hexagonal Al$_{3}$OsPa$_{2}$ in P6$_{3}$/mmc by r²SCAN -> largest atomic magnetic moment 0.30 μ_B, μ_0M_s 0.08 T, magnitude of the spin polarization at the Fermi level 23 %, FM stabilisation energy against the most favourable competing order 4.6 meV per magnetic atom